First-principles data

Zn3BeO4 (I-42m) by r2SCAN meta-GGA -> maximum thickness-shear mode (TSM) coupling k² 7.7 %, highest e<sub>31</sub>,f of a substrate-clamped film 0.75 C m⁻², maximum piezoelectric energy-harvesting FOM (e<sub>31</sub>,f)²/(ε_0ε_r) 7.4 GPa